Calculated properties

Crystal & Symmetry & System & Theory & Remark & Result \\
\hline
In2GaAlN4 & Pm, No. 6 & neutral V_Ga, 32-atom supercell & PBE & doubtful & calculated highest occupied to lowest unoccupied eigenvalue gap 0.271 eV \\
Y2Sc3N5 & R-3m, No. 166 & neutral Sc_Y, 30-atom supercell & PBE & - & calculated highest occupied to lowest unoccupied eigenvalue gap 0.000 eV \\
B1 lead selenide & - & neutral Se_Pb, 32-atom supercell & HSE06 & - & calculated highest occupied to lowest unoccupied eigenvalue gap 0.000 eV \\
aluminium phosphate & I-4, No. 82 & neutral V_P, -1.5% biaxial strain in the (001) plane, 48-atom supercell & HSE06 & - & calculated highest occupied to lowest unoccupied eigenvalue gap 2.958 eV; total spin moment m_s of the cell 5 μ_B; maximum local spin moment 1.054 μ_B \\
In3Ga3PAs5 & P3m1, No. 156 & C_As (site 2 of 5), x_C = 20% & SCAN & - & calculated highest occupied to lowest unoccupied eigenvalue gap 0.000 eV \\
SiGe & Pmna & P substituting for Ge, under -3% of biaxial strain in the (001) plane, 6.25% P & GFN1-xTB (tight binding) & - & calculated highest occupied to lowest unoccupied eigenvalue gap 0.000 eV \\
Al2NP & R3m, No. 160 & S_P, x_S = 25% & PBE & - & calculated highest occupied to lowest unoccupied eigenvalue gap 0.000 eV \\
In5AlSb6 & Pmm2, No. 25 & neutral In_Sb (site 3 of 4), 24-atom supercell & HSE06+D3(BJ) & doubtful: the moment doesn't fit the electron count, so bands are partly filled on this k-mesh & calculated highest occupied to lowest unoccupied eigenvalue gap 0.000 eV; total spin moment m_s of the cell 0.500 μ_B; maximum local spin moment 0.080 μ_B \\
SrSi2 & P4132 & Ba substituting for Sr, 1 in 16 & PBEsol & - & calculated highest occupied to lowest unoccupied eigenvalue gap 0.000 eV \\
copper metavanadate & P-1, No. 2 & - & r2SCAN+D3(BJ)-ATM & - & calculated highest occupied to lowest unoccupied eigenvalue gap 1.352 eV \\
NaScAg2As2 & P-62m, No. 189 & - & PBE & - & calculated highest occupied to lowest unoccupied eigenvalue gap 0.000 eV \\
PbSi5C6 & P3m1, No. 156 & - & revPBE & - & calculated highest occupied to lowest unoccupied eigenvalue gap 0.087 eV \\
In2Ga2SSe3 & P3m1, No. 156 & Br_S, sublattice concentration 1/4 & PBE+D3(BJ) & doubtful: the moment doesn't fit the electron count, so bands are partly filled on this k-mesh & calculated highest occupied to lowest unoccupied eigenvalue gap 0.000 eV \\
rock-salt tin(II) telluride & Fm-3m, No. 225 & Al_Sn, sublattice concentration 1/16 & PBEsol & - & calculated highest occupied to lowest unoccupied eigenvalue gap 0.000 eV \\
Sc4SSe3Te2 & - & As_Te in a sheet, sublattice concentration 1/4 & HSE06 & doubtful: a missing or small moment may come from starting with too little spin, or none & calculated highest occupied to lowest unoccupied eigenvalue gap 0.000 eV; total spin moment m_s of the cell 0.000 μ_B; maximum local spin moment 0.000 μ_B \\
ordered Si0.125Ge0.875 & P3m1, No. 156 & neutral V_Ge (site 3 of 7), 72-atom supercell & LDA & - & calculated highest occupied to lowest unoccupied eigenvalue gap 0.000 eV \\